DFT results

formula & system & method & remark & E$_{form}$(q = 0) [eV] \\
\hline
interstitial O near the interface of a-SiO$_2$ on a-InGaZnO$_4$ (interface model 2) & 5.2 Å inside a-InGaZnO$_4$ from interface 2, coordinated by 1 O (q = +2) or by 1 Si and 2 Zn (q = -2), E$_F$ = E$_V$ of a-InGaZnO$_4$, O$_2$ molecule reference & HISS & one site in one model; the defect moves or rebonds away from this site; not checked against measurements & 1.22 \\